Computed values

Calculations on Al6N5As (R3) (-1% biaxial strain in the (0001) plane) with DFT-HSE06 yield a unit cell dimension a of 5.573 Å, a cell length c of 15.74 Å, a ρ of 3.610 g/cc, a nearest-neighbor distance averaged over all atoms of 1.934 Å, a minimum first-shell coordination distance d_min of As of 2.277 Å and a longest As bond length in the first coordination shell of 2.278 Å.
With DFT-r2SCAN, we obtain for HfZrTiN3 (P21/m) a computed bandgap of 0.00 eV.
Calculations on Ni2 Y3 Zn3 (P-62m, no. 189) with DFT-PBEsol yield a ΔHf of -0.38 eV atom⁻¹.
Calculations on Cr1 Na1 Te2 (P-3m1, no. 164) with DFT (LDA) yield a ΔHf of -0.45 eV atom⁻¹.
With DFT (LDA), we obtain for Mo1 S8 Sr1 W5 (P1, no. 1) (pressurized to 5 GPa) a density of states N(E) averaged over approximately EF ± 0.4 eV of 0.465 states/eV per atom.
With PBEsol0, we obtain for Au1 Bi1 Te1 (C2/c, no. 15) (ε_biax = +2.4% in the (001) plane) a computed lowest direct bandgap of 1.375 eV, a ΔE vs. the undeformed cell of 8.373 meV/atom and a direction-averaged in-plane stress σip (positive for tension) of 1.827 GPa.
With DFT-HSE06, we obtain for Ca1 Pb4 Te5 (I4/m, no. 87) a ΔHf of -0.74 eV atom⁻¹.
With AK13, we obtain for Ca1 F5 Ga1 (C2/m, no. 12) a computed bandgap of 8.14 eV.
Calculations on TiVO3 (R3c) with TPSS (remark: not the ground state) yield a net magnetization of 0.59 μB per atom.
With MACE-MPA-0 (machine-learned potential), we obtain for Cu6SnO8 (Fm-3m) (at 3 GPa) a mean atomic volume of 13.1 Å3/atom.
With vdW-DF-cx, we obtain for Ta3Ni (Pm-3n) a Voigt–Reuss–Hill shear modulus of 104.3 GPa, an isotropic Young's modulus in the Voigt–Reuss–Hill (VRH) scheme of 270.5 GPa, a C11 of 445.4 GPa, a C12 of 110.0 GPa, a C44 of 75.18 GPa and a VRH Poisson's ratio of 0.297.
Calculations on Al1 Ti3 (P6_3/mmc, no. 194) ((10-10) plane strained biaxially by +2.4%, remaining dimensions unchanged) with r2SCAN+D3(BJ)-ATM yield a ΔE vs. the undeformed cell of 16.58 meV/atom and a direction-averaged in-plane stress σip (positive for tension) of 6.463 GPa.
Calculations on Co2 Mg1 (Fd-3m, no. 227) with DFT-PBEsol yield a mean atomic volume of 12.8 Å3/atom.
With PET-MAD-S 1.6+D3(BJ) (machine-learned potential), we obtain for SiCl3 (R-3) (-2.4% biaxial strain in the (0001) plane, other dimensions held) a ΔE vs. the undeformed cell of 2.350 meV/atom and a direction-averaged in-plane stress σip (positive for tension) of -0.612 GPa.
With r2SCAN+rVV10, we obtain for Mn2AlB2 MAB phase ((001) plane strained biaxially by +2.4%, remaining dimensions unchanged) a net magnetization of 0.84 μB per atom.
With TM, we obtain for B1 C1 Mg4 (P-3m1, no. 164) (P-3m1 atomic arrangement with 100% mixed pairs) a density of states N(E) averaged over approximately EF ± 0.4 eV of 0.287 states/eV per atom and an energy difference ΔE with respect to the P3m1 ordered configuration of 0.008 meV/atom.